Computed values

ScYO3 [C2/m], (100) surface, 17.5 Å film by RPBE (remark: doubtful: it includes the strain energy of another functional's geometry) -> surface energy 0.7 J/m²